DFT results

Mg4NiZn [Fmmm], Sn substituting for Zn, 1 in 4 by r2SCAN+SOC → average DOS within approximately ±0.4 eV of the Fermi level 0.374 states/eV per atom
LuCuZnAs2 [P3m1], neutral Cu interstitial, 30-atom cell by r2SCAN meta-GGA → average DOS within approximately ±0.4 eV of the Fermi level 0.160 states/eV per atom
SrHfZr2N4 [R3m], Pb substituting for Zr (site 2 of 2), 1 in 8 by r2SCAN+SOC (remark: doubtful) → average DOS within approximately ±0.4 eV of the Fermi level 0.227 states/eV per atom
AuGeAs2 [I-42d], neutral vacancy on the Ge sublattice (V_{Ge}), 32-atom simulation cell by HSE06 hybrid DFT → average DOS within approximately ±0.4 eV of the Fermi level 0.412 states/eV per atom
InB4Sb5 [Cm], neutral vacancy on the B sublattice (V_{B}) (site 1 of 2), 30-atom simulation cell by rMS-RPBEl → average DOS within approximately ±0.4 eV of the Fermi level 0.163 states/eV per atom
AlB2 [P6/mmm] by HSEsol+SOC → average DOS within approximately ±0.4 eV of the Fermi level 0.110 states/eV per atom
NiInSn [F-43m] by r2SCAN meta-GGA → average DOS within approximately ±0.4 eV of the Fermi level 0.395 states/eV per atom, energy of mixing ΔE_mix (reference states: NiSn2 and NiIn2, both in space group Fm-3m) -41.43 meV/atom
ordered Hf0.25Ti1.75N [Imm2], neutral vacancy on the N sublattice (V_{N}) (site 3 of 3), 36-atom simulation cell by mBEEF → average DOS within approximately ±0.4 eV of the Fermi level 0.537 states/eV per atom
La8P3Se5 [R-3m] by rMS-RPBEl → average DOS within approximately ±0.4 eV of the Fermi level 0.423 states/eV per atom
Mg3PdGa [Pmmn] by BEEF-vdW (remark: doubtful: it relaxed to a cell whose proportions differ from the given one's by over 8%) → average DOS within approximately ±0.4 eV of the Fermi level 0.341 states/eV per atom
Ti4CuNiAl6 [P-3m1] by HISS → average DOS within approximately ±0.4 eV of the Fermi level 0.335 states/eV per atom, spin polarization near the Fermi level -29.39 %, maximum local spin moment 1.107 Bohr magnetons
Hf2Nb2Se3STe4 [P1] by HSE06+D3(BJ) (remark: doubtful: the average over energy may be far from the value at the Fermi level itself, and can even change the other way) → average DOS within approximately ±0.4 eV of the Fermi level 0.403 states/eV per atom
NbWV2S8 [Imm2], Cl replacing S (Cl_{S}) (site 2 of 4), site fraction 1/16 by r2SCAN+D3(BJ) → average DOS within approximately ±0.4 eV of the Fermi level 0.350 states/eV per atom, spin polarization near the Fermi level -19.19 %, total spin magnetic moment of the cell 2.975 Bohr magnetons, maximum local spin moment 0.962 Bohr magnetons
La3NiAl5 [P31m] by HLE17 → average DOS within approximately ±0.4 eV of the Fermi level 1.041 states/eV per atom
WMo3C4 [Pmn21], neutral Mo vacancy (site 3 of 3), 32-atom cell by DFT (PBEsol) → average DOS within approximately ±0.4 eV of the Fermi level 0.264 states/eV per atom
VRuTe3 [R-3] by AM05 → average DOS within approximately ±0.4 eV of the Fermi level 0.685 states/eV per atom, spin polarization near the Fermi level 41.41 %, maximum local spin moment 1.948 Bohr magnetons